Computed values

Task: estimate the r²SCAN result for HfTiO₄ (hafnium titanate) [P-42₁m, No. 113].
Answer: G-modulus 113 GPa and elastic modulus (E) 291 GPa